Relaxed structures from a DFT study of interstitial H in amorphous In-Si oxide (In:Si = 14:1)

They can include metastable forms and reference structures, such as a clean host or a free molecule. Learned potentials proposed many of the starting structures, and made any amorphous part.

A periodic cell (HIn56O92Si4, charge -1), relaxed in r2SCAN:
153
Lattice="12.5791 0 0 0 12.5791 0 0 0 12.5791" pbc="T T T"
O 2.958 4.897 0.031
In 2.358 10.476 0.016
In 9.549 7.239 0.194
O 6.206 8.758 0.157
O 0.401 9.811 0.18
O 7.533 6.32 0.307
In 8.406 4.258 0.487
O 12.125 4.678 0.631
In 7.598 0.49 0.834
In 0.285 0.665 0.896
O 5.387 0.17 0.96
In 3.597 1.442 1.049
O 11.093 1.884 1.124
O 1.587 2.36 1.184
O 3.8 7.173 1.248
O 7.408 10.75 1.181
O 7.547 2.567 1.252
O 11.147 7.819 1.355
O 4.559 3.351 1.534
In 0.196 6.476 1.474
O 10.643 10.833 1.543
O 9.693 5.419 1.556
In 5.27 10.647 1.599
In 6.381 7.294 1.784
O 3.169 10.266 1.929
In 12.222 9.559 2.229
O 8.327 8.111 2.442
In 11.16 4.008 2.452
O 1.593 5.318 2.592
In 6.356 3.375 2.753
O 1.063 8.046 2.751
O 5.332 8.787 2.813
In 8.966 10.258 2.789
O 8.53 12.495 2.756
O 0.033 0.513 2.929
In 10.38 0.931 2.929
O 5.468 5.719 2.922
O 3.038 0.899 2.965
In 3.533 4.861 2.963
In 3.166 8.292 2.971
O 9.661 2.811 3.3
O 11.595 5.952 3.4
In 9.951 7.176 3.354
O 0.911 10.835 3.494
In 1.393 2.166 3.55
O 5.297 11.469 3.644
In 3.078 11.58 3.628
O 10.678 9.238 3.775
O 7.651 4.678 3.873
H 4.919 3.38 4.041
O 12.304 3.242 4.094
O 6.843 1.928 4.205
In 0.86 6.377 4.35
O 2.733 3.511 4.447
Si 0.124 11.969 4.421
In 7.044 12.485 4.437
O 3.007 6.72 4.526
O 7.749 10.395 4.596
O 11.075 12.311 4.568
In 5.703 9.574 4.721
O 3.38 9.749 4.653
In 6.353 5.838 4.952
O 1.302 0.409 5.077
In 8.609 3.219 5.071
O 9.668 7.491 5.543
O 5.584 7.665 5.626
O 0.356 8.066 5.631
In 5.17 2.464 5.67
In 11.085 9.164 5.846
O 0.058 10.888 5.832
O 9.801 4.907 5.873
In 1.749 9.715 5.888
O 8.409 0.122 6.116
In 11.599 3.761 6.138
O 4.899 4.751 6.145
O 10.148 2.282 6.197
O 0.4 5.369 6.157
O 5.65 0.458 6.291
In 2.303 3.943 6.405
In 10.507 0.324 6.515
In 3.84 6.85 6.509
O 7.089 3.138 6.59
Si 9.228 6.269 6.56
O 7.604 6.126 6.7
O 6.02 10.052 6.726
In 8.09 10.649 6.885
O 10.18 10.791 6.924
O 0.722 2.678 7.02
O 3.499 2.274 7.082
In 1.57 0.629 7.173
O 2.75 11.354 7.246
O 2.446 8.414 7.381
In 0.591 7.058 7.549
In 7.384 1.265 7.594
O 2.493 5.62 7.582
In 5.03 11.593 7.786
O 12.1 0.224 7.95
In 6.072 4.597 7.957
O 9.921 6.489 8.035
O 11.64 8.732 7.995
In 6.274 8.266 8.051
O 8.279 8.894 8.061
O 5.055 6.558 8.265
O 11.317 4.026 8.464
In 11.627 10.823 8.54
O 7.137 11.858 8.451
O 6.019 2.42 8.84
In 2.633 9.92 8.892
O 4.707 9.673 9.01
In 0.363 3.007 9.124
O 1.864 1.393 9.177
O 8.834 1.407 9.235
In 3.94 2.109 9.247
O 7.721 4.692 9.288
In 9.857 8.304 9.317
In 9.829 4.878 9.496
O 1.138 7.024 9.532
O 4.272 12.572 9.463
In 2.911 5.744 9.62
O 0.848 10.816 9.642
O 4.357 4.199 9.785
O 10.03 10.783 9.927
O 6.56 7.928 10.156
In 8.337 12.098 10.181
In 7.505 2.714 10.334
O 1.568 4.226 10.284
In 0.96 0.16 10.549
O 9.317 6.533 10.744
In 7.125 6.129 10.799
O 2.593 9.198 10.895
O 12.467 2.192 11.043
In 0.613 8.367 11.04
O 11.163 8.589 10.991
In 4.847 8.853 10.973
O 3.939 6.828 11.222
O 6.954 10.766 11.161
O 6.946 0.951 11.338
O 9.391 3.43 11.304
In 5.175 12.459 11.32
O 4.025 1.874 11.549
In 10.515 1.624 11.681
O 6.641 4.2 11.678
O 11.893 12.351 11.779
In 4.644 3.831 11.937
In 10.732 10.546 12.012
O 4.421 10.652 12.11
O 9.258 12.569 12.112
In 1.068 3.745 12.243
O 8.884 9.195 12.202
O 1.487 7.008 12.439
Si 7.413 9.816 12.379
O 2.05 12.545 12.423
Si 3.039 6.534 12.568

A periodic cell (HIn56O92Si4, charge -1), relaxed in HSE06:
153
Lattice="12.5791 0 0 0 12.5791 0 0 0 12.5791" pbc="T T T"
O 2.947 4.899 0.05
In 2.355 10.475 0.031
In 9.508 7.228 0.233
O 6.193 8.778 0.169
O 0.418 9.784 0.184
O 7.515 6.315 0.305
In 8.382 4.247 0.487
O 12.14 4.67 0.691
In 7.587 0.491 0.829
In 0.288 0.664 0.915
O 5.397 0.154 0.981
In 3.598 1.431 1.076
O 11.101 1.869 1.136
O 1.59 2.35 1.186
O 7.527 2.563 1.249
O 3.774 7.218 1.213
O 7.417 10.739 1.186
O 11.145 7.803 1.336
O 9.677 5.398 1.539
In 0.201 6.483 1.491
O 10.627 10.785 1.517
O 4.549 3.339 1.557
In 5.282 10.637 1.598
In 6.374 7.305 1.774
O 3.19 10.256 1.922
In 12.222 9.556 2.211
O 8.341 8.089 2.437
In 11.156 4.028 2.476
O 1.625 5.371 2.601
O 8.541 12.491 2.747
In 6.339 3.315 2.765
O 1.06 8.059 2.758
O 5.333 8.787 2.81
In 8.967 10.258 2.78
O 0.028 0.543 2.941
In 10.378 0.934 2.929
O 5.444 5.731 2.889
O 3.017 0.883 2.973
In 3.534 4.845 2.972
In 3.167 8.279 2.976
O 9.677 2.809 3.285
O 11.605 5.973 3.4
In 9.985 7.21 3.357
O 0.912 10.872 3.435
In 1.391 2.162 3.582
In 3.085 11.562 3.601
O 5.306 11.456 3.653
O 7.616 4.628 3.847
O 10.684 9.246 3.77
H 4.884 3.307 4.047
O 12.323 3.273 4.096
O 6.856 1.897 4.209
In 0.875 6.374 4.363
Si 0.13 11.972 4.398
In 7.058 12.469 4.439
O 2.702 3.543 4.454
O 11.075 12.288 4.541
O 3.006 6.743 4.558
O 3.371 9.76 4.641
O 7.75 10.391 4.592
In 5.712 9.571 4.721
In 6.359 5.854 4.876
In 8.637 3.218 5.046
O 1.273 0.422 5.094
O 9.71 7.483 5.537
O 5.594 7.655 5.549
O 0.376 8.067 5.639
In 5.2 2.466 5.693
O 9.862 4.895 5.829
In 11.114 9.175 5.835
O 0.081 10.865 5.78
In 1.772 9.711 5.894
O 8.404 0.102 6.131
O 10.182 2.26 6.139
In 11.628 3.742 6.142
O 4.967 4.757 6.101
O 0.433 5.371 6.181
O 5.659 0.466 6.319
In 2.313 3.949 6.424
In 10.499 0.302 6.475
Si 9.278 6.242 6.525
In 3.904 6.831 6.515
O 7.149 3.108 6.562
O 7.66 6.063 6.612
O 6.023 10.038 6.741
In 8.095 10.641 6.901
O 10.18 10.774 6.909
O 0.739 2.689 7.049
O 3.52 2.307 7.074
In 1.53 0.608 7.191
O 2.752 11.362 7.26
O 2.471 8.425 7.386
In 0.634 7.079 7.534
In 7.373 1.257 7.601
O 2.56 5.622 7.603
In 6.257 4.665 7.821
In 5.036 11.599 7.79
O 12.074 0.2 7.9
O 9.924 6.457 8.019
O 11.64 8.745 7.977
In 6.267 8.339 8.144
O 8.281 8.897 8.107
O 5.203 6.554 8.195
O 11.275 3.966 8.477
O 7.141 11.847 8.451
In 11.601 10.825 8.557
O 6.019 2.528 8.8
In 2.62 9.929 8.892
O 4.693 9.694 9.045
In 0.329 2.979 9.142
O 1.851 1.385 9.186
O 8.774 1.429 9.228
In 3.955 2.132 9.215
O 7.749 4.721 9.304
In 9.888 8.26 9.284
O 4.33 0.05 9.447
In 9.843 4.872 9.521
O 1.112 7.041 9.518
O 0.85 10.866 9.605
In 2.8 5.689 9.672
O 4.192 4.145 9.896
O 10.032 10.879 9.94
O 6.508 7.924 10.215
In 8.318 12.129 10.188
In 7.475 2.73 10.328
O 1.392 4.278 10.328
In 0.955 0.161 10.578
In 7.133 6.131 10.801
O 9.339 6.538 10.754
O 11.183 8.666 10.915
O 2.565 9.224 10.891
In 4.801 8.85 11.007
O 12.448 2.159 11.053
In 0.608 8.362 11.051
O 3.87 6.832 11.198
O 6.966 10.784 11.176
O 6.921 0.966 11.332
O 9.37 3.417 11.318
In 5.157 12.475 11.334
O 4.028 1.837 11.604
In 10.511 1.629 11.72
O 6.612 4.21 11.666
O 11.899 12.338 11.82
In 4.622 3.804 11.962
In 10.716 10.554 11.993
O 9.237 0.03 12.117
O 4.412 10.664 12.105
O 8.873 9.175 12.195
In 1.047 3.734 12.279
O 1.453 6.984 12.429
Si 7.413 9.817 12.377
O 2.033 12.529 12.439
Si 3.011 6.533 12.565

A periodic cell (HIn56O92Si4, charge -1), relaxed in r2SCAN:
153
Lattice="12.5791 0 0 0 12.5791 0 0 0 12.5791" pbc="T T T"
Si 3.006 6.498 0.029
In 2.332 10.532 0.039
O 2.919 4.86 0.122
In 9.64 7.226 0.078
O 6.196 8.76 0.177
O 0.34 9.855 0.196
O 7.563 6.343 0.272
In 8.425 4.284 0.421
O 12.1 4.682 0.681
In 7.575 0.507 0.807
In 0.243 0.708 0.792
O 5.467 0.156 1.028
O 11.018 1.889 1.04
O 7.596 2.597 1.24
O 7.441 10.719 1.202
O 1.562 2.36 1.309
In 3.596 1.349 1.382
O 3.73 7.046 1.359
O 11.119 7.853 1.367
In 0.172 6.492 1.496
O 9.672 5.433 1.554
In 5.29 10.619 1.6
O 10.597 10.922 1.573
O 4.521 3.334 1.706
In 6.428 7.296 1.78
O 3.172 10.24 1.906
In 12.208 9.626 2.244
In 11.099 4.053 2.492
O 8.254 8.136 2.568
In 6.408 3.436 2.704
O 1.513 5.27 2.666
O 1.041 8.077 2.747
O 12.543 0.592 2.845
In 10.32 0.86 2.787
O 5.325 8.747 2.807
In 8.924 10.299 2.839
O 8.397 12.575 2.774
In 3.5 4.972 2.901
O 5.544 5.613 2.873
In 3.146 8.357 2.989
O 9.684 2.74 3.349
In 9.945 7.24 3.32
O 11.565 6.014 3.406
O 0.926 10.975 3.453
In 3.125 11.807 3.473
In 1.26 2.279 3.56
O 5.332 11.456 3.608
O 10.669 9.277 3.762
O 7.703 4.585 3.9
O 6.022 1.866 3.977
O 12.298 3.445 4.157
In 6.959 0.004 4.428
O 2.949 3.361 4.408
In 0.831 6.45 4.352
Si 0.027 12.051 4.353
O 10.942 12.21 4.433
O 3.03 6.673 4.488
O 3.392 9.818 4.583
O 7.712 10.434 4.627
In 5.658 9.595 4.718
In 6.419 5.866 4.865
O 0.793 0.732 5.114
In 8.779 3.273 5.146
O 3.279 0.349 5.292
O 9.694 7.527 5.54
O 5.622 7.643 5.561
O 0.39 8.157 5.608
H 4.132 0.051 5.674
In 4.929 2.364 5.659
In 11.113 9.215 5.823
O 0.052 10.958 5.769
O 4.978 4.652 5.944
O 9.929 4.945 5.859
In 1.81 9.858 5.859
O 8.407 0.193 6.029
In 11.685 3.789 6.238
O 0.485 5.438 6.179
O 10.248 2.29 6.284
In 2.33 4.013 6.346
In 10.571 0.309 6.432
O 5.656 0.396 6.385
O 7.139 2.998 6.418
Si 9.299 6.29 6.537
In 3.898 6.835 6.469
O 7.682 6.03 6.613
O 5.979 10.006 6.753
In 8.071 10.646 6.82
O 10.164 10.823 6.906
In 1.702 0.665 7.041
O 0.804 2.755 7.057
O 3.493 2.406 7.182
O 2.532 8.398 7.231
O 2.684 11.271 7.422
In 0.661 7.146 7.512
In 7.376 1.23 7.582
O 2.6 5.617 7.613
In 6.264 4.562 7.73
In 5.023 11.501 7.915
O 12.14 0.201 7.981
O 9.938 6.49 8.028
O 11.633 8.739 7.968
O 8.273 8.878 8.024
In 6.273 8.266 8.088
O 5.207 6.444 8.16
O 7.17 11.812 8.424
O 11.355 4.018 8.491
In 11.597 10.827 8.54
O 6.023 2.539 8.745
In 2.547 9.701 8.921
O 4.654 9.615 9.045
O 1.883 1.371 9.153
In 0.416 2.999 9.158
O 8.805 1.386 9.255
In 3.952 2.146 9.271
O 7.735 4.683 9.255
In 9.85 8.319 9.3
O 4.373 0.092 9.495
In 9.839 4.868 9.479
O 1.333 7.289 9.462
In 2.886 5.719 9.675
O 0.764 10.625 9.718
O 9.991 10.69 9.926
O 4.199 4.11 10.008
O 6.508 7.915 10.176
In 8.296 12.064 10.184
In 7.466 2.727 10.304
O 1.373 4.404 10.342
In 0.899 0.077 10.419
O 9.272 6.511 10.694
In 7.068 6.099 10.771
O 11.128 8.476 11.038
In 4.833 8.882 11.033
O 2.618 9.199 11.001
O 12.497 2.191 11.085
In 0.597 8.423 11.081
O 6.958 10.731 11.174
O 6.897 0.978 11.31
O 9.381 3.439 11.252
O 3.93 6.803 11.286
In 5.082 12.557 11.434
In 10.476 1.61 11.586
O 6.599 4.193 11.683
O 11.8 12.357 11.658
O 3.946 1.812 11.818
In 10.698 10.551 12.027
In 4.613 3.746 12.08
O 4.422 10.703 12.136
O 9.21 12.56 12.097
O 8.894 9.175 12.229
In 1.043 3.734 12.296
O 1.919 12.533 12.303
O 1.46 6.993 12.446
Si 7.426 9.804 12.398

A periodic cell (HIn56O92Si4, charge -1), relaxed in HSE06:
153
Lattice="12.5791 0 0 0 12.5791 0 0 0 12.5791" pbc="T T T"
Si 3.006 6.482 0.036
In 2.341 10.499 0.033
O 2.93 4.847 0.142
In 9.537 7.201 0.191
O 6.192 8.762 0.162
O 0.385 9.795 0.184
O 7.502 6.303 0.284
In 8.392 4.246 0.406
O 12.128 4.669 0.741
In 7.57 0.509 0.795
In 0.239 0.677 0.847
O 5.498 0.108 1.019
O 11.025 1.872 1.08
O 7.463 10.687 1.193
O 1.552 2.342 1.337
O 7.563 2.59 1.254
O 3.736 7.065 1.341
O 11.128 7.825 1.34
In 3.607 1.323 1.418
O 9.648 5.388 1.517
In 0.182 6.495 1.51
O 10.599 10.84 1.519
In 5.311 10.595 1.581
O 4.52 3.317 1.746
In 6.408 7.288 1.78
O 3.204 10.209 1.888
In 12.219 9.609 2.215
In 11.088 4.087 2.513
O 8.312 8.097 2.478
In 6.404 3.42 2.735
O 1.538 5.302 2.691
In 10.31 0.916 2.84
O 1.046 8.077 2.758
O 5.341 8.741 2.803
In 8.941 10.3 2.803
O 8.424 12.572 2.757
O 12.533 0.633 2.88
In 3.503 4.951 2.921
O 5.518 5.616 2.882
In 3.154 8.345 2.993
O 9.672 2.787 3.349
O 11.565 6.038 3.412
In 9.975 7.287 3.363
O 0.92 11.012 3.373
In 3.144 11.793 3.431
In 1.239 2.301 3.574
O 5.363 11.428 3.599
O 10.685 9.295 3.757
O 7.671 4.592 3.907
O 6.058 1.858 4.015
O 12.296 3.476 4.168
Si 0.052 12.064 4.328
O 2.916 3.361 4.432
In 0.839 6.457 4.37
O 10.965 12.229 4.429
In 6.979 12.567 4.41
O 3.019 6.695 4.529
O 3.386 9.827 4.571
O 7.738 10.414 4.603
In 5.68 9.589 4.708
In 6.37 5.838 4.88
O 0.86 0.717 5.103
O 3.389 0.401 5.188
In 8.802 3.332 5.153
O 5.585 7.635 5.505
In 4.8 2.264 5.596
O 9.726 7.559 5.556
O 0.409 8.165 5.622
H 4.137 12.551 5.632
O 0.087 10.947 5.706
In 11.149 9.252 5.814
O 4.989 4.556 5.931
O 9.968 4.985 5.862
In 1.831 9.858 5.866
O 8.405 0.178 6.01
O 10.285 2.301 6.219
O 0.512 5.46 6.208
In 11.695 3.812 6.259
In 10.552 0.321 6.403
O 5.676 0.403 6.411
In 2.334 4.03 6.38
O 7.251 3.029 6.463
Si 9.313 6.317 6.538
In 3.891 6.885 6.502
O 7.705 6.05 6.57
O 6.01 9.991 6.745
In 8.094 10.642 6.811
O 10.176 10.83 6.886
In 1.629 0.684 7.077
O 0.791 2.794 7.093
O 3.427 2.356 7.168
O 2.505 8.445 7.312
O 2.695 11.336 7.352
In 0.65 7.188 7.528
In 7.378 1.247 7.552
O 2.66 5.616 7.639
In 6.304 4.545 7.684
O 12.11 0.21 7.897
In 5.097 11.523 7.922
O 9.926 6.506 8.042
O 11.644 8.783 7.956
O 5.289 6.454 8.068
In 6.302 8.278 8.104
O 8.288 8.899 8.06
O 7.201 11.813 8.405
O 11.314 4.006 8.519
In 11.587 10.864 8.545
O 5.997 2.571 8.721
In 2.582 9.867 8.909
O 4.672 9.662 9.042
O 1.842 1.373 9.18
O 8.751 1.402 9.22
In 3.942 2.134 9.222
In 0.367 2.991 9.189
O 7.734 4.702 9.263
In 9.877 8.326 9.295
O 4.372 0.097 9.494
In 9.827 4.888 9.508
O 1.199 7.127 9.494
In 2.788 5.658 9.718
O 0.791 10.747 9.66
O 9.998 10.776 9.921
O 4.098 4.049 10.047
O 6.453 7.879 10.177
In 8.29 12.098 10.18
In 7.444 2.727 10.276
O 1.312 4.355 10.405
In 0.899 0.112 10.501
O 9.289 6.516 10.749
In 7.081 6.092 10.774
O 2.59 9.207 10.929
O 11.174 8.582 10.952
In 4.807 8.867 11.015
O 12.466 2.164 11.104
In 0.615 8.37 11.07
O 6.978 10.744 11.173
O 6.87 0.99 11.294
O 9.357 3.413 11.259
O 3.877 6.792 11.263
In 5.074 12.555 11.44
In 10.478 1.614 11.653
O 6.567 4.178 11.66
O 11.803 12.341 11.726
O 3.942 1.772 11.899
In 10.716 10.517 11.99
O 9.187 0.028 12.09
In 4.598 3.705 12.091
O 4.411 10.685 12.105
O 8.885 9.137 12.18
In 1.036 3.704 12.348
Si 7.433 9.793 12.378
O 1.902 12.498 12.355
O 1.46 6.97 12.459
